Calculated properties

With r2SCAN+rVV10 shifted to the HSE06 gap, we obtain for TlNbO3 in R-3 a refractive index at 589 nm (E ⊥ c) of 2.40 and a c-axis refractive index at 589 nm of 2.28. With r2SCAN shifted to the HSE06 gap, we obtain for SrAgScSe$_{3}$ in C2/m a n (λ = 589 nm, E at 6° to c) of 2.99, a n (λ = 589 nm, E nearly ⊥ bc) of 3.12 and a refractive index n along [010] at λ = 589 nm of 3.13.